Calculated properties

MACE-MPA-0+D3(BJ) (machine-learned potential) gives La3GaAl4O12 (space group Cm) a formation energy per atom of -3.22 eV atom⁻¹.

r2SCAN+SOC gives a neutral Al vacancy (site 1 of 2) in Ag2Al (space group Cm) (36-atom cell, Al-rich) (remark: doubtful: it includes the strain energy of another functional's geometry) an energy of formation of 0.85 eV.

DFT (r2SCAN) gives VOF (vanadium(III) oxyfluoride) (space group Pnma) a computed band gap Eg of 0.79 eV.

DFT (LDA) predicts that an Au3Ge2(010) slab (space group P-1) (d_slab = 10.5 Å) has a vacuum work function of 4.77 eV.

r2SCAN+rVV10 gives a Zn dopant on a Ga site (ZnGa) in Na3GaF6 (sodium hexafluorogallate) (space group R-3) (site fraction 1/4) a substitution energy of 4.56 eV.

DFT (r2SCAN) gives a neutral Ti vacancy in Ti3AuC (space group Pm-3m) (40-atom cell) an average DOS within approximately ±0.4 eV of the Fermi level of 0.610 states/eV per atom.

DFT (LDA) predicts that a neutral Te vacancy defect (VTe) in Ti3Te2 (space group I4/mmm) (45-atom supercell, Ti-rich conditions) (remark: doubtful: it includes the strain energy of another functional's geometry) has an energy of formation of 1.40 eV.

HSE06+D3 predicts that a sheet of ScSe2 (space group P-1) (layer count 3) has an average nearest-neighbor distance of 2.547 Å, a z_max − z_min of the atomic positions of 14.46 Å and an average layer-to-layer distance of 5.622 Å.

PBE0 gives a neutral Zn vacancy defect (VZn) (site 1 of 6) in MgZn6O7 (space group R3m) (42-atom supercell) (remark: doubtful: the run may have ended in a false, metastable or unconverged electronic or spin state) a computed widest DOS gap near the Fermi level EF of 1.484 eV.

DFT (r2SCAN) predicts that SrPdAg4 (space group P-6m2) has an average DOS within approximately ±0.4 eV of the Fermi level of 0.287 states/eV per atom.

hybrid DFT (HSE06) predicts that a neutral Ta vacancy defect (VTa) (next to 2 As and 4 P) in Ta2Nb4As3P3 (space group Cm) (36-atom cell, chemical potentials of the pure elements) (remark: doubtful: it includes the strain energy of another functional's geometry) has an energy of formation of 4.36 eV.

DFT (r2SCAN) gives a neutral Al vacancy defect (VAl) (site 1 of 7) in InAl7P2As6 (space group R3m) (48-atom supercell) a computed widest DOS gap near the Fermi level EF of 1.159 eV and a computed energy gap between occupied and unoccupied states of 0.000 eV.

DFT (r2SCAN) predicts that an Ir5Rh4(100) slab (space group I4/mmm) (d_slab = 12.1 Å) has a vacuum work function of 4.69 eV.

PET-OMat-S+D3(BJ) (machine-learned potential) predicts that WMoSTeSe2 (space group Cm) has a formation energy per atom of -0.59 eV atom⁻¹.

HSE06+D3(BJ) gives Hf3V2Se9Te (space group P3m1) a largest local spin magnetic moment μ_spin of 1.784 μB.

HISS predicts that a Bi dopant on a Pd site (BiPd) in L12 FePd3 (space group Pm-3m) (site fraction 1/24) (remark: doubtful) has a M_tot per cell of 33.62 μB.

N12 predicts that ScHfCu (space group P4/nmm) has an average DOS within approximately ±0.2 eV of the Fermi level of 1.253 states/eV per atom, a GH of 43.25 GPa, an E_VRH of 112.4 GPa, a stiffness matrix element C11 of 158.2 GPa, a stiffness matrix element C12 of 45.35 GPa and a stiffness matrix element C13 of 74.63 GPa.

r2SCAN+rVV10 predicts that a neutral Rh vacancy defect (VRh) in WMoRh2 (space group I4/mmm) (32-atom cell, chemical potentials of the pure elements) (remark: doubtful: it includes the strain energy of another functional's geometry) has an energy of formation of 3.85 eV.

DFT (PBEsol) gives a NiZnAl4(110) slab (space group I41/amd) (d_slab = 4.1 Å) a vacuum work function of 4.41 eV.

DFT (PBEsol) gives a neutral Y vacancy in Y3Ag3SnSe8 (space group R-3m) (30-atom cell) an average DOS within approximately ±0.4 eV of the Fermi level of 0.438 states/eV per atom.

DFT (PBEsol) gives a Zn dopant on a Cu site (ZnCu) (site 1 of 2) in Cu3BiSe4 (space group Pmn21) (site fraction 1/12) an average DOS within approximately ±0.4 eV of the Fermi level of 0.582 states/eV per atom.

MS1 predicts that cabriite (Pd2CuSn) has an average DOS within approximately ±0.4 eV of the Fermi level of 0.448 states/eV per atom.

DFT (r2SCAN) predicts that BSb (boron antimonide) (space group P42/mnm) has an orientationally averaged effective hole mass (harmonic average) of 0.260 m_e.

DFT (LDA) predicts that Ge2SbS3 (space group P-1) has an average DOS within approximately ±0.4 eV of the Fermi level of 0.198 states/eV per atom.